First-principles data

Those unreacted N-H bonds that were held in place (14 per cell) around the step N-H* + SiMe3(NMe2) → N-SiMe3* + HNMe2 on α-cristobalite SiO2(101) with 4.9 NH2 per nm² (1.6 nm² cell) was studied in finite-field PBEsol (remark: not checked against measurements; one of several forms of this termination; the product may have lower forms; each bond is taken as a local mode), where its summed infrared intensity of their stretches (after the step, field normal to the surface) equals 54 km/mol.